compound, space group, case, functional, remark, substitution energy [eV]
ReI3, P21/m, "S substituting for I (site 3 of 6), 1 in 18", PET-MAD-S 1.6 (machine-learned potential), doubtful: it includes the strain energy of another functional's geometry, 0.42
Zr5Al3N, P63/mcm, "Ga substituting for Al, 1 in 12", DFT (PBEsol), -, -0.50
NbW₃Si₈, "P4/mmm, tetragonal", "Si-site As (As_Si) (site 4 of 4), sublattice concentration 1/32", r2SCAN meta-GGA, -, 0.28
Cs2CaCl2I2, I4/mmm, "Br substituting for I, 1 in 10", TM, doubtful: it includes the strain energy of another functional's geometry, -0.44
Ti₃TaGa₂N₂, "P3m1, trigonal", "Ga-site Cd (Cd_Ga) (next to 6 Ga and 6 Ti), sublattice concentration 1/8", DFT (PBEsol), -, 1.05
SrO₆Br₂, "Cc, monoclinic", "O-site S (S_O) (site 6 of 6), sublattice concentration 1/24", r2SCAN+rVV10, doubtful: it includes the strain energy of another functional's geometry, 1.92
Zr₄NbAu₃, "P4/mmm, tetragonal", "Au-site In (In_Au) (8-fold site), sublattice concentration 1/12", r2SCAN+D3(BJ)+SOC, doubtful: it includes the strain energy of another functional's geometry, 0.47
Ba₅Ag₂Sn, "Fmmm, orthorhombic", "Ag-site Zn (Zn_Ag), sublattice concentration 1/8", DFT (PBEsol), -, 0.25
CdAt₃, "C2, monoclinic", "At-site Br (Br_At) (site 1 of 4), sublattice concentration 1/24", MS1, doubtful: it includes the strain energy of another functional's geometry, -0.28
Ba₂CuZnO₄, "P4/mmm, tetragonal", "Cu-site Li (Li_Cu), sublattice concentration 1/4", HSE06 hybrid DFT, -, -2.40
Hf₂ZrNbS₈, "P3m1, trigonal", "S-site N (N_S) (site 1 of 8), sublattice concentration 1/24", vdW-DF2, doubtful: it includes the strain energy of another functional's geometry, 1.28
WAlO₄, "C2/m, monoclinic", "Al-site Be (Be_Al), sublattice concentration 1/6", r2SCAN meta-GGA, doubtful, 3.10
hexagonal-diamond Ge, "P6₃/mmc, hexagonal", "substitutional Cl dopant (Cl_Ge), sublattice concentration 1/36", DFT-LDA, doubtful: it includes the strain energy of another functional's geometry, 1.28
Ni3Si, Pm-3m, "In substituting for Ni, 1 in 24", r2SCAN meta-GGA, -, 2.07
Mg₂GeSiN₄, "Pmn2₁, orthorhombic", "Si-site Fe (Fe_Si), sublattice concentration 1/4", BEEF-vdW, -, 4.54
permingeatite (Cu₃SbSe₄), -, "Sb-site Mg (Mg_Sb), sublattice concentration 1/4", r2SCAN+D3(BJ), -, -1.86
Ba₃SrTa₂O₉, "P3̄m1, trigonal", "O-site S (S_O) (6-fold site), sublattice concentration 1/27", optB86b-vdW, doubtful: it includes the strain energy of another functional's geometry, 2.73
Y₃Ni₆Al₂, "Im3̄m, cubic", "Al-site Sn (Sn_Al), sublattice concentration 1/8", r2SCAN+SOC, -, 0.43
K₂ZnGe₂O₆, "C222₁, orthorhombic", "Zn-site Al (Al_Zn), sublattice concentration 1/4", r2SCAN+SOC, doubtful: it includes the strain energy of another functional's geometry, -2.05
Sr5Pb3F, Fmmm, "O substituting for F, 1 in 4", SevenNet-0 (machine-learned potential), -, 0.65
CaCu₂Al₂, "I4/mmm, tetragonal", "Al-site Ga (Ga_Al), sublattice concentration 1/10", DFT (PBEsol), -, -0.07
In₃Ga₄P₃As₄, "R3m, rhombohedral", "In-site Ge (Ge_In) (next to 4 As), sublattice concentration 1/9", DFT (PBEsol), doubtful: it relaxed to a cell whose proportions differ from the given one's by over 8%, 0.56
SrMgTiPt₂, "I4̄m2, tetragonal", "Mg-site Cd (Cd_Mg), sublattice concentration 1/5", r2SCAN meta-GGA, -, 0.65
Cu₂GeS₃, "Imm2, orthorhombic", "Ge-site Pb (Pb_Ge), sublattice concentration 1/5", HSE06 hybrid DFT, doubtful: it includes the strain energy of another functional's geometry, 1.15